## reaction NHCl(g) → NCl(g) + H(g)
PBE0-D3(BJ)//ωB97X-D3(BJ) results
remark: not checked against measurements
energy required to break the bond at T = 0 K: 3.22 eV

## gas-phase dissociation GaMe3(NH3) → GaMe2(NH3) + CH3
PBE0-D3(BJ)//ωB97X-D3(BJ) results
remark: not checked against measurements
energy required to break the bond at T = 0 K: 3.23 eV

## gas-phase dissociation NEtMe → C2H5 + NMe, parent molecule: ethylmethylaminyl radical
CCSD(T)//ωB97X-D3(BJ) results
remark: not checked against measurements
energy required to break the bond at T = 0 K: 3.08 eV

## the gas-phase dissociation MoBr4 → MoBr3 + Br
PBE0-D3(BJ)//ωB97X-D3(BJ) results
remark: not checked against measurements
energy required to break the bond at T = 0 K: 2.89 eV

## gas-phase dissociation SiH2(SMe) → SiH2 + SMe
r2SCAN-D4//ωB97X-D3(BJ) results
remark: not checked against measurements
energy required to break the bond at T = 0 K: 3.01 eV

## reaction HfCl4(NH3)(g) → HfCl3(NH3)(g) + Cl(g)
CCSD(T)//ωB97X-D3(BJ) results
remark: not checked against measurements
energy required to break the bond at T = 0 K: 5.18 eV

## the gas-phase dissociation FeCl(CO)4 → Fe(CO)4 + Cl
ωB97M-V//ωB97X-D3(BJ) results
remark: not checked against measurements; a ground state's spin is unsure
energy required to break the bond at T = 0 K: 3.24 eV

## dissociation of gaseous TiCl(NH2)2 into TiCl(NH2) and NH2
PBE0-D3(BJ)//ωB97X-D3(BJ) results
remark: not checked against measurements
energy required to break the bond at T = 0 K: 3.94 eV